Calculated properties

With LAK on r2SCAN geometries, we obtain for a Zn atom (bonded to 4 O; 3.73 Å from the defect) at an O vacancy holding one H (charge -1; as H on metal; the missing O was bonded to 4 Zn; nearest metals Zn at 1.6 Å, Zn at 1.7 Å, Zn at 1.7 Å, Zn at 2.2 Å and Zn at 3.5 Å) in non-crystalline Ga-Zn oxide of metal composition Ga:Zn = 1:5 (remark: such values missed their lab check; a learned potential made the glass; metals trap two of the electrons, and in HSE06 such forms are almost never as stable as charge +1) a quadrupole coupling C_Q of ⁶⁷Zn of 17.4 MHz.
Calculations on a Be substitutional on N in titanium nitride (space group Fm-3m, no. 225) (rich limits set by the pure elements or spontaneous vacancies, ignoring other compounds) with RPBE on r2SCAN geometries (remark: not checked against measurements) yield a solution energy (Ti-rich, Be from bulk Be) of 2.20 eV and a solution energy (N-rich, Be from bulk Be) of 3.97 eV.
With r2SCAN+rVV10, we obtain for a top Hf atom (originally bonded to 6 F) carrying 3 CH3 (the surface has 3 F fewer) on HfF4(-111) surface (1.78 nm² cell) a Bader charge of the Hf atom of 2.44 e, a total Bader charge of the ligands of -1.58 e, an outward displacement of the Hf atom of 0.25 Å, a length of the Hf atom's shortest bond to the surface of 2.21 Å and a number of the Hf atom's remaining bonds to the surface of 4.
Calculations on one adsorbed iridium atom at a step with a triangular microfacet (B type) on the (0001) surface of magnesium with r2SCAN+rVV10 (remark: this method missed its lab check on metal adatoms; the adatom is metastable, as it's lower once it enters or rearranges the surface) yield an adsorption energy at the step's foot, from the free atom (negative if bound) of -6.630 eV.
Calculations on Sc on Y's site in cubic Y2O3 (space group Ia-3) (on the Y site with 6 O neighbours at a mean 2.28 Å, net spin 1 μB at charge +1 and 0 μB at charge 0) with HISS (remark: from an extrapolated curve; such values missed their lab check) yield a relaxation energy (charge +1, from the geometry of charge 0) of 1.31 eV and a Huang Rhys factor (charge +1, from the geometry of charge 0) of 35.
Calculations on thermal ALD of TiSi on Si-terminated TiSi(210) (axes b < c < a) from Ti(CH3)2Cp2, then SiH4, then H2 (doses: 10 Pa for 2 s then 100 Pa for 10 s then 100 Pa for 10 s, with 5 s purges) with a mean-field microkinetic model on optB88-vdW//rev-vdW-DF2 (worse than guessing on published processes) (remark: this model missed its lab check; growth from the precursor alone may be false; the model has no sink for the precursor's carbon, so any that stays limits growth; self-limited growth, off the film's composition, with solid SiC favoured; the cycles swing, perhaps falsely, and their mean is taken) yield a net Si growth per cycle (400 °C) of 0.48 atoms/nm² and a net Ti growth per cycle (400 °C) of 0.24 atoms/nm².
Calculations on InAlP2 (P-4m2) with Zn on 12.5% of the Al sites (1.4×10²¹ cm⁻³) (ordered alloy, periodic array of neutral dopants, at the undoped r2SCAN lattice, no spin-orbit coupling) with HSE06 on r2SCAN geometries (remark: not checked against measurements) yield a dopant scattering potential for holes (rms matrix element times cell volume, between states 0.78 Å⁻¹ apart and 0.21 eV from the band edge) of 58 eV Å³.
With PBE0-D3(BJ)/SMD//B3LYP-D4 with no outer waters, we obtain for aqueous [AsO2(HPO4)(OH)]²⁻ + 2 H⁺ + 2 e⁻ → [As(PO4)(OH)2]²⁻ + H2O (ligand, in any protonation state: phosphate) (remark: the same calculation in ωB97M-V/SMD missed its lab check; the method's mean absolute error on like measurements is 0.38 V) a standard reduction potential vs SHE of 0.48 V.
With r2SCAN on HSE06 geometries, we obtain for Al on Zr's site next to La on Zr's site in monoclinic ZrO2 (space group P21/c) (charge -1, spin 1/2, about C1 symmetry, nucleus: O with 1 O at 2.12 Å and 3 Zr at 2.13 to 2.17 Å, 2.12 Å from the atom with the most spin) (remark: this charge is never the stable one) a quadrupole coupling eQVzz/h of ¹⁷O of -6.12 MHz and a net spin on the atom (in its Voronoi cell) of 0.456 electrons.
Calculations on a defect pair of an Al substitutional on Ga and a Cd substitutional on Ga in gallium nitride (charge 0, spin 1/2, about Cs symmetry, nucleus: N with 3 Ga at 1.94 to 1.95 Å and 1 Cd at 2.26 Å, with the most spin) with DD-PBE0 on HSE06 geometries yield an isotropic ¹⁴N hyperfine coupling a of 17.6 MHz, an axial ¹⁴N hyperfine coupling b (A∥ = a + 2b) of 24.9 MHz, a quadrupole coupling eQVzz/h of ¹⁴N of 3.33 MHz and a net spin on the atom (in its Voronoi cell) of 0.512 electrons.
With HSE06 hybrid DFT, we obtain for C on S's site next to C on S's site in 2H-MoS2 (space group P63/mmc) (2H polytype, at the measured lattice, charge 0, D3h symmetry) a bond length C-C (at the defect) of 1.702 Å.
With LAK with a full core hole on r2SCAN geometries, we obtain for an O atom (neighbours Ga at 1.83 Å (which has 4 O), Zn at 1.93 Å (4 O), Ga at 2.04 Å (5 O)) in non-crystalline Ga-Zn oxide of metal composition Ga:Zn = 1:1 (defect-free, quenched sample 7, 1 eV broadening, energy scale calibrated to ZnO's measured peak) (remark: such values missed their lab check; a learned potential made the glass) an onset of the O K-edge absorption (where the cross-section reaches 0.25 Mb) of 532.14 eV, a centroid of the O K-edge absorption (over 528 to 548 eV) of 538.66 eV, a peak energy of the O K-edge absorption (1st of 2 peaks) of 534.0 eV and a peak energy of the O K-edge absorption (2nd of 2 peaks) of 541.3 eV.
With LAK on r2SCAN geometries, we obtain for a Zn atom (bonded to 4 O; 3.92 Å from the defect) at an O vacancy holding two H (charge 0; as two H on metals; the missing O was bonded to 2 In, 1 Ga and 1 Zn; nearest metals Zn at 2.1 Å, Ga at 2.1 Å, In at 2.2 Å, In at 2.3 Å and In at 3.4 Å) in amorphous mixed oxide of indium, gallium and zinc in the atomic proportions 5:1:3 (remark: such values missed their lab check; a learned potential made the glass) a quadrupole coupling C_Q of ⁶⁷Zn of 18.8 MHz.
Calculations on the reaction La-O + HCl → La-Cl + H-O of one molecule with one La-O bond in amorphous-phase La2O3 (at one 2.78 Å bond picked for a low transition state and for a low product, with the attacked La bonded to 7 O, and the leaving O to 4 La at angles of 83°, 103° and 163° to the bond) with rev-vdW-DF2 on r2SCAN+rVV10 geometries (remark: the same calculation in r2SCAN+rVV10 missed its lab check on reaction energies; a learned potential made the glass; other bonds change too; the search is unsure in glasses with a metal; the molecule falls apart with no barrier; counted from a lower form of the glass) yield a reaction energy (from the free gas and the empty glass, negative if favourable) of -2.59 eV.
Calculations on a defect pair of an Al substitutional on Hf and a Sc substitutional on Hf in baddeleyite-type hafnium oxide (charge -1, spin 1/2, about C1 symmetry, nucleus: Sc with 7 O at 2.04 to 2.76 Å, part of the defect, 2.76 Å from the atom with the most spin) with HSE06 hybrid DFT (remark: not checked against measurements; this charge is never the stable one) yield a quadrupole coupling eQVzz/h of ⁴⁵Sc of -33.4 MHz and a field-gradient asymmetry η of 0.42.
With HSE06 on r2SCAN geometries, we obtain for an In atom (neighbours O at 2.06, 2.17, 2.17, 2.22 and 2.23 Å; H at 1.92 Å; nearest metal In at 2.97 Å; 1.92 Å from the defect) at interstitial H (charge -1; as H on metal; nearest metals In at 1.9 Å, In at 2.0 Å, In at 2.2 Å, In at 3.0 Å and Zn at 3.3 Å) in non-crystalline In-Zn oxide of metal composition In:Zn = 2:1 (remark: such values missed their lab check, which had only other elements; a learned potential made the glass; usually not the lowest form at this charge; includes a lasting rearrangement of the glass) a quadrupole coupling C_Q of ¹¹⁵In of -194 MHz and a field-gradient asymmetry η of 0.32.
With a mean-field microkinetic model on rev-vdW-DF2 (worse than guessing on published processes), we obtain for thermal ALD of ScSi on Sc/Si-terminated ScSi(010) (axes c < a < b) from Sc(N(CH3)2)3, then SiH3N(CH3)2 (doses: 10 Pa for 2 s then 100 Pa for 10 s, with 5 s purges) (remark: this model missed its lab check; the model has no silicide that is richer in Si; growth from the precursor alone may be false; the model has no sink for the precursor's carbon, so any that stays limits growth; saturation is unsure, as dense layers rebuild the surface; no growth of ScSi, with solid C favoured; that may be false, as this functional puts deposition too far uphill) a net Sc growth per cycle (100 °C) of 0.00 atoms/nm², a net Sc growth per cycle (200 °C) of 0.00 atoms/nm², a net Sc growth per cycle (300 °C) of 0.00 atoms/nm² and a net Sc growth per cycle (400 °C) of 0.0053 atoms/nm².
Calculations on an O atom (bonded to 2 Si at 1.61 to 1.62 Å with an angle of 157°; 3.3 Å from the defect's centre; 2.2 Å into the amorphous SiO2 from the interface at the C face (000-1) of 4H-SiC) at a C dangling bond (backed by three Si) with added Cl (charge 0; 0.1 Å into the 4H-SiC from the interface at the C face (000-1) of 4H-SiC) in a stack of 4H-SiC/SiO2 heterostructure formed on the polar faces with HSE06 ΔSCF (remark: atoms' shifts narrowly missed their lab check; one small model of the interface) yield a core-level O 1s binding-energy shift (relative to the mean line inside the amorphous SiO2 without the defect) of -0.48 eV.
Calculations on a Fe interstitial defect in sphalerite (zinc sulfide) with HSE06 hybrid DFT (remark: a lower state may be missing; this method missed its lab check on levels) yield an emission width at 300 K (electron capture at charge +2) of 0.35 eV.
Calculations on a K substitutional on Al in aluminum nitride (charge -1, spin 1/2, about Cs symmetry, nucleus: Al with 4 N at 1.88 to 1.91 Å, 3.19 Å from the atom with the most spin) with r2SCAN on HSE06 geometries (remark: the isotropic part lacks core polarization) yield an isotropic ²⁷Al hyperfine coupling a of 1.05 MHz and an axial ²⁷Al hyperfine coupling b (A∥ = a + 2b) of 0.71 MHz.
Calculations on an O atom (neighbours Ga at 1.86 Å (which has 4 O), Zn at 2.08 Å (4 O), In at 2.15 Å (6 O), In at 2.42 Å (6 O); 2.62 Å from the defect) at an O vacancy holding one H (charge +1; as H on metal; the missing O was bonded to 1 In and 2 Ga; nearest metals Ga at 1.8 Å, In at 2.3 Å, Zn at 2.8 Å, Zn at 2.8 Å and Zn at 3.1 Å) in amorphous mixed oxide of indium, gallium and zinc in the atomic proportions 1:2:1 with LAK ΔSCF on r2SCAN geometries (remark: not checked against measurements; a learned potential made the glass; without the cell's charged background, about 0.2 eV higher per unit of positive charge) yield a core-level O 1s binding-energy shift (relative to its element's mean in the defect-free film) of -0.03 eV.
With ωB97X-D3(BJ), we obtain for the product complex of the gas-phase protolysis Al(CH3CH(CH3)O)(CH3)2 + CH3SH → Al(CH3S)(CH3)2 + CH3CH(CH3)OH (singlet) a H-O distance (bond that the reaction forms) of 0.97 Å and a H-O Mayer bond order (bond that the reaction forms) of 0.89.
Calculations on an O atom (bonded to 1 In, 1 Ga and 2 Zn; 2.91 Å from the defect) at an O vacancy (charge 0; the missing O was bonded to 3 In and 1 Zn; nearest metals In at 1.9 Å, Zn at 2.3 Å, In at 2.4 Å, In at 2.5 Å and Zn at 2.8 Å) in amorphous mixed oxide of indium, gallium and zinc in the atomic proportions 2:1:3 with r2SCAN meta-GGA (remark: such values missed their lab check; a learned potential made the glass; it may ionize in a larger cell) yield a quadrupole coupling C_Q of ¹⁷O of -2.28 MHz and a field-gradient asymmetry η of 0.55.
Calculations on N on O's site in anatase TiO2 (space group I41/amd) (net spin 1 μB at charge +6 and 0 μB at charge +5, in a metastable form at charge +5) with HISS (remark: it has rearranged away from the named sites; one charge is never the lowest (negative U); an unsure charge correction; such barriers missed their lab check, and real ones can be far lower) yield a classical capture barrier from the configuration-coordinate curves (electron capture at charge +6) of 0.00 eV and a Marcus capture barrier (electron capture at charge +6) of 0.01 eV.